Computed values

Compound, Symmetry, Method, Remark, ΔEf [eV/atom]
NbPd₂, "Immm, orthorhombic", LAK, doubtful: it includes the strain energy of another functional's geometry, -0.28